Calculated properties

With GGA-PBEsol, we obtain for Ru3OsTi4Hf8 [#139] a density of states within about 0.4 eV of the Fermi level of 1.148 states/eV per atom.

Calculations on Al2Ga3InP6 [#5] with PBEsol+D3(BJ) (remark: doubtful) yield a mean electron effective mass of 0.19 m_e.

Calculations on the (100) surface of AgCd2AlO4 [I-42m] (12.6 Å film) with r²SCAN yield an ionization energy of 6.74 eV.

With HISS, we obtain for a neutral native C interstitial in CrMo3Ta2C6 [#156] (48-atom cell) a density of states within about 0.4 eV of the Fermi level of 0.262 states/eV per atom.

With rVV10, we obtain for a sheet of Sb3Se4 [R-3m] (1 layer) a formation energy of -0.13 eV/atom.

With vdW-DF3-opt1, we obtain for Al3CuY2 [#8] a density of states within about 0.2 eV of the Fermi level of 0.679 states/eV per atom.

Calculations on substitutional Si on the In site in In2Pd5Ge [#55] (1 in 8) with HSE yield a density of states within about 0.4 eV of the Fermi level of 0.276 states/eV per atom.

With HSE, we obtain for substitutional Co on the Cr site in PdPt2Cr [#123] (1 in 8) a density of states within about 0.4 eV of the Fermi level of 0.657 states/eV per atom, a spin polarisation near the Fermi level of 41.41 %, a net spin moment of the cell of 21.15 μB and a largest spin moment on one atom of 3.528 μB.

With HSE, we obtain for a neutral Al antisite on the Se site in AlSeO4F [#2] (28-atom cell) a calculated widest gap near the Fermi level of 2.326 eV, a calculated gap between filled and empty levels of 1.449 eV, a net spin moment of the cell of 3 μB and a largest spin moment on one atom of 0.696 μB.

Calculations on HfCoGe [Pnma] with HSE yield a calculated band gap of 0.00 eV.

Calculations on Y4RuPt3 [P4/mmm] with r²SCAN yield a lattice constant a of 3.455 Å and a lattice constant c of 13.87 Å.

With mBEEF, we obtain for Sb substituting for Se (next to 1 Mo and 2 Nb) in NbMo3S6Se2 [Pm] (1 in 4) (remark: doubtful: it includes the strain energy of another functional's geometry) a substitution energy of 1.64 eV.